Simulation summary

Within r2SCAN molecular dynamics, the recoil ejection of AlF from the surface of (110)-oriented aluminum with 1.1 × 10¹⁴ fluorine atoms/cm² added to its bare surface (single 2.492 eV recoil event, entire AlF fragment knocked perpendicularly away from the surface, initially held by 7 Al–Al bonds with its Al atom 1.68 Å lower than the highest atom, lateral cell area 0.90 nm², 0 K) is found to have a normal component of the AlF kinetic energy after 16.52 fs of 2.15 eV, a normal component of the AlF kinetic energy after 35.39 fs of 1.52 eV, a normal component of the AlF kinetic energy after 58.28 fs of 0.97 eV, a normal component of the AlF kinetic energy after 84.43 fs of 0.61 eV and a normal component of the AlF kinetic energy after 120.39 fs of 0.36 eV.
B solute at the bcc W Σ17(530)[001] STGB (interstitial solute, 3.42×10¹⁴ atoms/cm²) was studied in DFT (r2SCAN) (remark: the solute changed the boundary's structure), where its shortest boron-tungsten distance equals 2.30 Å, its q_Bader(B solute) equals -1.09 e and its increase in normal expansion over the pure, solute-free grain boundary equals 0.10 Å.
the reaction H2* + Cl* → HCl* + H* on Si-terminated IrSi(011) (axes b < a < c) precovered with 8.9 Cl per nm² (1.57 nm² of surface per periodic cell) was studied in optB88-vdW//rev-vdW-DF2 (remark: the same calculation in rev-vdW-DF2 missed its lab check on clean surfaces' barriers; it binds differently on the clean surface), where its TS energy shift, covered minus clean surface, gas-referenced equals 0.86 eV.
Ge (Fd-3m) doped with 0.781 at.% substitutional Se (3.4×10²⁰ cm⁻³) (periodically repeated neutral impurity with -43m point symmetry, at the pure host's r2SCAN lattice constants) was studied in DFT (r2SCAN) (remark: not checked against measurements), where its average bond length around Se equals 2.614 Å, its displacement Δr of Se relative to the host lattice site equals 0.00 Å and its average bond length of the replaced host atom before doping equals 2.458 Å.
A nearest-neighbor Si_Y–H_i pair in cubic yttrium(III) oxide (charge +1, spin 1/2, on the Y site with 6 O at a mean 2.28 Å, about C1 symmetry, nucleus: O with 3 Y at 2.20 Å, 2.9 Å from the atom with the most spin) was studied in PBEsol on HSE06 geometries (remark: this charge is never the stable one), where its isotropic part of the ¹⁷O hyperfine tensor equals -19.0 MHz, its anisotropic part b of the ¹⁷O hyperfine interaction (A∥ = a_iso + 2b) equals -4.93 MHz, its ¹⁷O quadrupole coupling constant equals 0.71 MHz and its atomic spin population (Voronoi partitioning) equals 0.038 electrons.
A nearest-neighbor N_O–Zr_Hf pair in monoclinic hafnium dioxide (charge 0, spin 1/2, on the O site with 3 Hf at a mean 2.08 Å, about C1 symmetry, nucleus: Hf with 6 O at 2.06 to 2.26 Å and 1 N at 2.11 Å, 2.11 Å from the atom with the most spin) was studied in hybrid DFT (HSE06) (remark: this charge is never the stable one; the isotropic part lacks core polarization), where its smallest-magnitude principal value of the ¹⁷⁷Hf hyperfine tensor equals -19.1 MHz, its hafnium-177 hyperfine interaction tensor eigenvalue with the middle absolute value equals -23.5 MHz and its principal component of A(¹⁷⁷Hf) with the largest absolute value equals -24.6 MHz.
the reaction CHCCHCHCHCC* + O* → CCCHCHCHCC* + OH* on Rh(100) was studied in optB88-vdW//rev-vdW-DF2 (remark: not checked against measurements), where its reaction energy for separately adsorbed reactants and products equals 0.27 eV.
Within optB88-vdW//rev-vdW-DF2, CHCHCCHCHCHC adsorbed on Ni/Si-terminated NiSi(010) (axes b < a < c) (remark: the same calculation in rev-vdW-DF2 missed its lab check; the surface itself rearranges) is found to have a formation energy (reference species: CH4(g), H2(g)) of 6.49 eV.
Co/H/Ge(100)-(2×1) (single Co adatom, one H per dimer atom) (reactive adsorption included) was studied in rev-vdW-DF2 (remark: the same calculation in r2SCAN+rVV10 missed its lab check; an atom lies within the surface; it reacts with the surface, and a lower structure may well be missing), where its Eb = E_slab + E_atom − E_slab+atom equals 2.91 eV.
Within DFT (r2SCAN), a nearest-neighbor Al_Ga–N_i pair in gallium mononitride (charge +1, Cs symmetry, local vibrational mode: the 3rd highest of 6) (remark: may lie within the host's longitudinal optical band) is found to have a harmonic wavenumber of 760 cm-1.
An In atom (bonded to 4 O; to 5 O without the defect; 3.31 Å from the defect) at interstitial H (charge +1; as a hydroxyl; nearest metals Zn at 2.3 Å, Zn at 2.4 Å, Zn at 2.5 Å, Zn at 2.8 Å and In at 3.3 Å) in amorphous In-Zn oxide (In:Zn = 1:3) was studied in DFT (r2SCAN) (remark: not checked against measurements; a learned potential made the glass; includes a lasting rearrangement of the glass; without the cell's charged background, about 0.2 eV higher per unit of positive charge; with the core hole its sign may differ), where its initial-state chemical shift of the In 1s binding energy from its mean in the defect-free film equals 0.34 eV and its initial-state indium 1s core-electron binding energy minus that of the same atom without the defect equals 0.21 eV.
Within PBEsol on HSE06 geometries, B on Si's site next to Si on N's site in β-Si3N4 in P63/m (charge +1, spin 1/2, on the N site with 3 Si at a mean 1.73 Å, about C1 symmetry, nucleus: Si with 3 N at 1.71 to 1.72 Å and 1 Si at 2.21 Å, 2.21 Å from the atom with the most spin) (remark: the isotropic part lacks core polarization) is found to have an isotropic part of the ²⁹Si hyperfine tensor of -22.2 MHz and a ²⁹Si anisotropic hyperfine parameter b (with A∥ = a + 2b) of -3.95 MHz.
A Br atom (bonded to H, and to Ti of the surface) of intact adsorbed HBr on clean (101) face of TiO2 in the anatase structure (areal coverage of 0.86 per square nanometer) was studied in HSE06 ΔSCF on r2SCAN+rVV10 geometries (remark: not checked against measurements; at best metastable, as a reacted form is lower), where its Br 3d5/2 binding energy shift relative to Br bonded to H in gas-phase HBr equals -0.53 eV.
Within LAK on r2SCAN geometries, an O atom (bonded to 3 Ga; 3.24 Å from the defect) at an O vacancy holding one H (charge +1; as H on metal; the missing O was bonded to 3 Ga; nearest metals Ga at 1.6 Å, Ga at 2.8 Å, Ga at 3.0 Å, Ga at 3.1 Å and Ga at 3.3 Å) in non-crystalline Ga2O3 (remark: such values missed their lab check; a learned potential made the glass) is found to have a ¹⁷O quadrupolar coupling constant C_Q of 6.62 MHz.
the first transition state in the aqueous oxidation of the Si-H bond of SiH3-H by H2O2 with NH3 (3 further explicit waters, etchant at 1 mol/L, its parts already together, multistep oxidation; at this point: Si-O forms) was studied in B3LYP-D4/C-PCM, where its Si–H_LG distance (LG: leaving group) equals 1.485 Å, its abs(ν_imag) equals 62 cm-1, its forming Si–O bond distance equals 2.341 Å and its forming bond–leaving group bond angle equals 76 degrees.
A Ga atom (bonded to 4 O; 3.51 Å from the defect) at an O vacancy holding one H (charge -1; as H on metal; the missing O was bonded to 2 In and 2 Ga; nearest metals Ga at 1.8 Å, In at 2.4 Å, Ga at 2.5 Å, In at 3.1 Å and In at 3.3 Å) in a-In–Ga–Zn–O with cation ratio In:Ga:Zn = 2:3:1 was studied in DFT (r2SCAN) (remark: not checked against measurements; a learned potential made the glass; it may ionize in a larger cell; metals trap two of the electrons, and in HSE06 such forms are almost never as stable as charge +1; without the cell's charged background, about 0.2 eV higher per unit of positive charge; with the core hole its sign may differ), where its initial-state chemical shift of the Ga 1s binding energy from its mean in the defect-free film equals 0.37 eV and its initial-state gallium 1s core-electron binding energy minus that of the same atom without the defect equals 0.06 eV.
Within harmonic transition-state theory on r2SCAN+rVV10//rev-vdW-DF2, the reaction Ni(CH2CHCH2)(Cp)* → Ni(CH2CCH2)(Cp)* + H* on Ni-terminated δ-Ni2Si(100) (axes b < a < c) precovered with 22.9 Ni per nm² (1.05 nm² of surface per periodic cell) (remark: the same calculation in rev-vdW-DF2 missed its lab check on clean surfaces' barriers; may include the slab's own magnetism; the program warned about an electronic state; may be too fast, as any rise to the separated fragments isn't counted) is found to have a base-10 logarithm of the reactive sticking coefficient at 300 °C of 0.0.
the dissociation of cyclo[CH2CH2CH2CHCHCH]* into chd* and H* on the Pt(111) surface (chd: 1,3-cyclohexadiene) was studied in r2SCAN+rVV10//rev-vdW-DF2 (remark: the same calculation in rev-vdW-DF2 missed its lab check), where its activation barrier relative to the adsorbed reactant equals 0.76 eV.
AlAs in F-43m (in tension along [211], other stresses relaxed) was studied in DFT (PBEsol), where its σ_true at 15% tensile strain equals 13.3 GPa, its σ_true at 17.5% tensile strain equals 14.4 GPa, its σ_true at 20% tensile strain equals 14.9 GPa, its σ_true at 22.5% tensile strain equals 14.8 GPa and its σ_true at 25% tensile strain equals 14.0 GPa.
The etch step (*C)2(*CF)CF + F(g) → (*C)2CF2 + *CF• (F• breaking the C-C dimer bond) on fluorine-terminated diamond(100) (2×1), a single F on every dimer atom (simulation cell with a 1.01 nm² cross-section parallel to the surface) was studied in RPBE//r2SCAN+rVV10 (remark: r2SCAN+rVV10 missed its lab check on barriers; semilocal DFT tends to lower or remove radicals' barriers), where its Ea from the adsorbed state equals 2.94 eV, its TS energy relative to separated reactants equals 2.92 eV and its Ea,rev equals 0.75 eV.
Within harmonic transition-state theory on rev-vdW-DF2, HI* → H* + I*, CoAl(110), Al/Co-terminated, 3.3 I·nm⁻² pre-adsorbed (0.91 nm² of surface per periodic cell) (remark: this method missed its lab check on clean surfaces' barriers; any barrier to entering the layer is left out; the saddle is mainly another motion than the bond's breaking) is found to have a log10 γ (reaction probability per gas-phase collision with the surface, no blocking by the layer, 300 °C) of 0.0.
An In_Zr center in zirconium disilicide in Cmcm, #63 was studied in optB86b-vdW on r2SCAN geometries (remark: not checked against measurements), where its In impurity formation energy, referenced to bulk In and bulk Zr equals 5.07 eV.
Within PBEsol + Landauer transport, Mg substituting for Al at the Σ5 (310)[001] symmetric tilt grain boundary in θ-CuAl2 (number of solute atoms per unit GB area = 1.1 nm⁻²) (remark: the same calculation in r2SCAN missed its lab check on pure metals' clean boundaries; may include another fault beside the boundary; may not be converged) is found to have an increase in resistance-area product over the clean boundary of 0.048 fΩ m², a RA product of 0.495 fΩ m², a mean electron reflectivity of 32.2 % and a Landauer conductance divided by cross-sectional area of 0.6491 ×10¹⁵ S/m².
Within PBE0-D3(BJ)//ωB97X-D3(BJ), the gas-phase dissociation Te(NH2)(NHtBu) → Te(NHtBu) + NH2 (remark: not checked against measurements) is found to have a D_0 of 2.18 eV.
A nearest-neighbor Cl_O–F_i pair in monoclinic zirconium oxide (charge -1, spin 1/2, on the O site with 3 Zr at a mean 2.09 Å, about C1 symmetry, nucleus: Cl with 4 Zr at 2.48 to 2.85 Å, 5 O at 2.54 to 2.82 Å and 1 F at 2.55 Å, part of the defect, 2.48 Å from the atom with the most spin) was studied in r2SCAN on HSE06 geometries (remark: the isotropic part lacks core polarization; in a test radical the isotropic part was over 25% off the all-electron value), where its ³⁵Cl isotropic HFCC equals -2.90 MHz and its ³⁵Cl dipolar hyperfine constant T (A∥ = a_iso + 2T) equals -0.30 MHz.
Within PBEsol on r2SCAN+rVV10 geometries, a shorted capacitor of polar (Pca21) Hf0.5Zr0.5O2 (111) between Ir(111) electrodes (6 cation planes thick, ordered alloy, fcc Ir strained to fit the film, abrupt single-domain model, polarization counted from cubic fluorite, with 1/2 H added for each outermost cation at its top interface, polarized toward the top interface) (remark: not checked against measurements; includes any change in the interface's reconstruction) is found to have an energy of hydrogenating the interface from its stoichiometric state, referenced to H2 at 0 K, uncorrected of -0.41 eV per H added.
Within DD-PBE0 on HSE06 geometries, a Re_Mg center in magnesium monoxide (charge +2, spin 3/2, about Oh symmetry, nucleus: Mg with 6 O at 2.05 to 2.15 Å, 3.04 Å from the atom with the most spin, mean of 12 alike) (remark: the isotropic part lacks core polarization) is found to have a ²⁵Mg isotropic hyperfine coupling constant of -0.45 MHz and an axial component b of the ²⁵Mg hyperfine tensor (A∥ = A_iso + 2b) of -0.15 MHz.
Within DLPNO-CCSD(T)/CBS//B3LYP-D4 plus ωB97M-V/SMD solvation, the aqueous cleavage of the Si-O bond of Si(OH)F2-OSiH3 (a cluster model of SiO2) by water (2 further explicit waters, in pure water, associative path) (remark: this method missed its lab check) is found to have an effective activation Gibbs energy at 25 °C (maximum rise above the lowest preceding minimum, reactants included) of 61.4 kJ mol⁻¹ and a log10(k_Eyring/s⁻¹) per bond at 25 °C in pure water of 2.0.
Within ωB97X-D3(BJ), the reactant complex of the gas-phase reaction MoO2(acac)2 + SiH3NHSiH3 → MoO(N(SiH3)2)(acac)2(OH) (singlet; second reactant: a molecular model of an imide bridge; surface modeled: silicon nitride; acac: acetylacetonate) is found to have a hydrogen–nitrogen distance for the bond that the reaction cleaves of 1.02 Å, a bond order (Mayer) of the H–N bond broken on going from reactants to products of 0.88, a distance between the Mo and N atoms that become bonded in the reaction of 4.19 Å, a Mayer bond order for the molybdenum–nitrogen bond established in the course of the reaction of 0.00, a distance between the H and O atoms that become bonded in the reaction of 1.98 Å and a Mayer bond order for the hydrogen–oxygen bond established in the course of the reaction of 0.05.
Within harmonic transition-state theory on r2SCAN+rVV10//rev-vdW-DF2, the surface reaction SiCl3_ads → SiCl2_ads + Cl_ads on Ti5Si3(0001), Si/Ti termination (remark: the same calculation in rev-vdW-DF2 missed its lab check on barriers; run without spin, with rev-vdW-DF2's change with spin added; the program warned about an electronic state; the barrier may be too low, as DFT didn't follow the whole path) is found to have a log10(kf/s⁻¹) at 200 °C of 4.5, a log10(kf/s⁻¹) at 300 °C of 6.0, a log10(kf/s⁻¹) at 400 °C of 7.0 and a log10 of the reverse rate constant in s⁻¹ at 300 °C, per site at unit coverages of -6.7.
Within r2SCAN+rVV10 on rev-vdW-DF2 geometries, an ordered monolayer of the amine C6H7N (R-NH2 → RNH2*, R = phenyl) on bare θ-TaN(0001), ending in Ta (4.48 molecules per nm², 2 per cell) (remark: this kind of calculation missed its lab check; such changes were mostly too negative; a ring has leant over, and binds through its carbons) is found to have a work function shift ΔΦ on coating of -2.51 eV.
Within rev-vdW-DF2, SiCl4 adsorbed on Si-terminated CoSi2(111) precovered with 5.4 Co per nm² (1.12 nm² cell) (remark: this method missed its lab check on clean surfaces) is found to have an adsorbate binding energy (negative = attractive) of -1.03 eV.